DFT results

We ran LDA on Hg$_{2}$Cd$_{2}$Se$_{2}$STe (Pm, No. 6) and found that its energy of formation is -0.3 eV per atom. When niobium tungsten boride (Nb$_{2}$WB$_{6}$) (R-3m, No. 166) is calculated with PET-MAD-S 1.6 (machine-learned potential), the energy of formation is -0.6 eV per atom. We ran r²SCAN+rVV10 on Sr2MnWO6 (I4/m) (remark: not the ground state; doubtful: it includes the strain energy of another functional's geometry) and found that its energy of formation is -2.8 eV per atom. We ran r2SCAN on TiZnTeO$_{6}$ (P312, No. 149) and found that its energy of formation is -1.9 eV per atom. When hafnium zirconium tin selenide (HfZrSnSe$_{6}$) (P312, No. 149) is calculated with mBEEF (remark: doubtful: it includes the strain energy of another functional's geometry), the energy of formation is -1.0 eV per atom. When lithium palladium antimonide (Li$_{2}$PdSb) (F-43m, No. 216) is calculated with r2SCAN, the energy of formation is -0.7 eV per atom. We ran PET-OMat-S (machine-learned potential) on CdZnHgMgTe$_{4}$ (Cm, No. 8) and found that its energy of formation is -0.5 eV per atom. We ran PBEsol on ZrNi2 (Fd-3m) and found that its energy of formation is -0.4 eV per atom. We ran PBEsol+D3(BJ) on Ba4AsP11 (P1) and found that its energy of formation is -0.7 eV per atom. We ran AM05 on GaKSiSeS$_{3}$ (P1, No. 1) (remark: doubtful: it includes the strain energy of another functional's geometry) and found that its energy of formation is -0.8 eV per atom. We ran SevenNet-0 (machine-learned potential) on intermetallic Y$_{3}$Zn$_{2}$In (P4/mmm, No. 123) and found that its energy of formation is -0.4 eV per atom. When intermetallic AlCoRhNi (Pmmm, No. 47) is calculated with r2SCAN (remark: doubtful), the energy of formation is -0.4 eV per atom. When Fe$_{4}$Y$_{4}$B$_{3}$C (I4mm, No. 107) is calculated with HSE06, the energy of formation is -0.1 eV per atom. We ran r²SCAN+rVV10 on manganese mercury telluride (Mn$_{3}$HgTe$_{4}$) (P1, No. 1) (remark: doubtful: it includes the strain energy of another functional's geometry) and found that its energy of formation is -0.5 eV per atom. When intermetallic AgPtNiZn (I-4m2, No. 119) is calculated with rSCAN (remark: doubtful: it includes the strain energy of another functional's geometry), the energy of formation is -0.1 eV per atom. When barium strontium oxide (Ba$_{7}$SrO$_{8}$) (P-6m2, No. 187) is calculated with PBEsol, the energy of formation is -2.6 eV per atom. We ran r2SCAN on AgAuAl2S4 (I-4) and found that its energy of formation is -0.8 eV per atom. When NaLaVO4 (P4/nmm) is calculated with r2SCAN (remark: not the ground state), the energy of formation is -2.9 eV per atom. We ran LDA on intermetallic La$_{2}$Ag$_{3}$NiAl$_{2}$ (P3m1, No. 156) (remark: doubtful: it includes the strain energy of another functional's geometry) and found that its energy of formation is -0.3 eV per atom. When manganese indium germanide (Mn$_{2}$InGe) (P4/mmm, No. 123) is calculated with rev-vdW-DF2, the energy of formation is 0.2 eV per atom. We ran PET-MAD-S 1.6 (machine-learned potential) on rubidium rhodium fluoride (Rb$_{3}$RhF$_{6}$) (R-3, No. 148) and found that its energy of formation is -2.6 eV per atom. We ran rVV10 on Zr$_{3}$S$_{2}$Se$_{4}$ (R3, No. 146) and found that its energy of formation is -1.4 eV per atom. When scandium zirconium oxide (Sc$_{2}$ZrO) (Cmmm, No. 65) is calculated with PBEsol, the energy of formation is -1.5 eV per atom. We ran MACE-MPA-0 (machine-learned potential) on intermetallic BaCaAgBi (F-43m, No. 216) and found that its energy of formation is -0.6 eV per atom. We ran HSE06 on CoSnF6 (R-3) (remark: doubtful: it includes the strain energy of another functional's geometry) and found that its energy of formation is -2.6 eV per atom. We ran r2SCAN on magnesium zinc telluride (MgZn$_{2}$Te$_{3}$) (Cmc2$_{1}$, No. 36) and found that its energy of formation is -0.7 eV per atom. We ran PBEsol on sodium indium gallium selenide (Na$_{2}$InGaSe$_{4}$) (I-42m, No. 121) and found that its energy of formation is -0.8 eV per atom. When scandium lead titanium oxide (Sc$_{2}$PbTiO$_{6}$) (R3, No. 146) is calculated with SOGGA (remark: doubtful: it includes the strain energy of another functional's geometry), the energy of formation is -2.9 eV per atom. We ran AM05 on MgRbAsCl$_{6}$ (P312, No. 149) (remark: doubtful: it includes the strain energy of another functional's geometry) and found that its energy of formation is -1.4 eV per atom. We ran PET-MAD-S 1.6 (machine-learned potential) on yttrium aluminum carbide (YAl$_{3}$C$_{3}$) (P6$_{3}$/mmc, No. 194) and found that its energy of formation is -0.5 eV per atom. We ran PBEsol on Ba3CoN2O (P4/mmm) and found that its energy of formation is -1.1 eV per atom. When TiMo2GaC2 (P63/mmc) is calculated with vdW-DF3-opt1, the energy of formation is -0.5 eV per atom.